Calculated properties

Q: What does a model fitted to full electron-phonon transport (PBEsol, on bands fitted to HSE06's, with spin-orbit coupling) give for Si11As4 (F-43m) (carriers: both)?
A: The maximum n-type power factor (direction-averaged, from a model fitted to full matrix elements) is 74 μW/(cm K²) and the peak directionally averaged thermoelectric power factor for holes, predicted by a model fit to full matrix elements is 44 μW/(cm K²).

Task: estimate the PBEsol result for Hf2Nb9Tc intermetallic (P4/mmm).
Answer: ω_log 12.4 meV, λ_L (clean limit) 50 nm, coherence length ξ of the defect-free superconductor 18 nm, superconducting gap anisotropy on the Fermi surface 36 % and λ⟨ω²⟩ 299 meV²

Q: What does r2SCAN+rVV10 give for Al3AsSe2S (Cm)?
A: The enthalpy of formation is -0.93 eV per atom.

Task: estimate the r2SCAN result for the thulium tantalum boride TmTa5B12 (Pmmm).
Answer: r2SCAN logarithmically averaged phonon energy ħω_log 23.2 meV, r2SCAN London penetration depth λ_L in the clean limit 41 nm, clean-limit coherence length (r2SCAN) 87 nm, Fermi-surface variation of the superconducting energy gap Δ calculated with r2SCAN 57 % and λ⟨ω²⟩ (r2SCAN) 1295 meV²

Task: estimate the r2SCAN result for the lutetium bismuth telluride LuBiTe3 (Fddd).
Answer: computed E_g 0.80 eV

Q: What does r2SCAN give for the rhenium boride Re3B (Pnma)?
A: The enthalpy of formation is -0.21 eV per atom.

Q: What does HSE06 give for Cd2AsBr (I-42d)?
A: The computed E_g is 1.38 eV.

Q: What does r2SCAN give for Tl2Pb (P-3m1)?
A: The enthalpy of formation is -0.01 eV per atom.

Task: estimate the r2SCAN result for the (01-18) surface of calcite-type GaBO3 (R-3c).
Answer: surface energy per unit area 1.15 J m-2

Q: What does r2SCAN give for Sc4P3S (Pm-3m)?
A: The ρ_calc is 3.42 g/cm^3, the decomposition energy ΔE_d (compound minus competing phases) is 4 meV per atom, the cohesive energy is 5.51 eV per atom and the Fermi-level density of states is 0.22 per eV per atom.

Q: What does HSE06 give for ZrSnSi2Se6 (Pc)?
A: The computed E_g is 1.67 eV.

Q: What does HSE06 give for GaTl2Ge3SiBO12 (I-4)?
A: The computed smallest direct gap is 5.28 eV.

Task: estimate the r2SCAN+rVV10 result for WBiSbO6 (Pca21).
Answer: compression modulus 62 GPa

Task: estimate the r2SCAN result for the (10-12) surface of CoNi2Si6 (P-3m1) (no spin).
Answer: workfunction 4.91 eV

Task: estimate the r2SCAN result for a (010)-oriented surface of SnGe3B12 (Imm2) (remark: may be polar).
Answer: surface energy per unit area 1.91 J m-2

Q: What does r2SCAN's bands fitted to HSE06's (with spin-orbit coupling) give for Cu2CdP8 (P1)?
A: The band gap used in the calculation (HSE06 with spin-orbit coupling) is 1.23 eV.

Task: estimate the r2SCAN result for ScPt2Zn intermetallic (Fm-3m).
Answer: ρ_calc 13.11 g/cm^3, decomposition energy ΔE_d (compound minus competing phases) 61 meV per atom, cohesive energy 5.19 eV per atom and Fermi-level density of states 0.45 per eV per atom

Q: What does r2SCAN give for the yttrium zirconium boride YZr2B6 (P6/mmm) (spin-orbit: if heavy)?
A: The lowest principal value of ρ_e-ph at 300 K from r2SCAN with any correction for spin-orbit interaction is 7.95 micro-ohm cm, the resistivity anisotropy ρ_max/ρ_min (r2SCAN, with any spin-orbit correction) is 2.39, the phonon contribution to the resistivity at 77 K from Ziman's formula with the r2SCAN functional and any spin-orbit coupling (SOC) correction is 0.53 micro-ohm cm, the relative increase in electron-phonon resistivity with temperature at 300 K in r²SCAN (spin-orbit correction included, if any) is 0.503 % per K, the Drude transport lifetime τ_tr at T = 300 K is 26.1 fs and the r2SCAN plasma frequency is 4.36 eV.

Task: estimate the a learned potential, on a structure that the potential relaxed and DFT didn't result for Mg4NiGe (Cmce).
Answer: volume after relaxation with a machine-learning interatomic potential instead of DFT 19.55 Å³ per atom, MLIP formation energy (MLIP-relaxed structure, no DFT relaxation) -0.196 eV per atom and machine-learned force field energy above the hull of competing phases (MLFF-optimised geometry, not optimised by DFT) 45 meV per atom

Task: estimate the HSE06 result for nitryl fluoride (NO2F) (Aea2).
Answer: computed smallest direct gap 6.87 eV

Task: estimate the r2SCAN+rVV10 result for La3Cu3Bi4 intermetallic (I-43d).
Answer: shear modulus 47 GPa and Young's modulus 116 GPa

Task: estimate the r2SCAN+rVV10 result for NaLi2Bi intermetallic (Fm-3m).
Answer: volume 20.8 Å³ per atom

Task: estimate the r2SCAN result for the calcium cobalt germanide CaCoGe (P4/nmm).
Answer: ρ_calc 4.98 g/cm^3, decomposition energy ΔE_d (compound minus competing phases) 73 meV per atom, cohesive energy 3.99 eV per atom and Fermi-level density of states 0.49 per eV per atom

Task: estimate the rev-vdW-DF2 result for Li4O2F2 (P63/mmc).
Answer: ρ_calc 2.44 g/cm^3 and decomposition energy ΔE_d (compound minus competing phases) 29 meV per atom